Calculated properties

compound, space group, theory, minimum optical phonon frequency ω_min at the Γ point (imaginary modes negative) [1/cm]
anhydrite (CaSO4), "Cmcm, no. 63", PBEsol, 59.88